We ran HSE06 on an As dangling bond backed by one each of As, Ga and In, with an O atom added, near the interface of Al2O3 on As-terminated In0.5Ga0.5As(001) (depth 0.9 Å in the In0.5Ga0.5As, upper As-terminated (001) face against Al2O3, interface 1) (remark: one site in one model; a metastable level; a lower structure may be missing; the passivant doesn't stay bonded at the defect; the defect moves or rebonds away from this site; this method missed its lab check) and found that its (-2/-3) charge transition level above the VBM of In0.5Ga0.5As is 0.37 eV.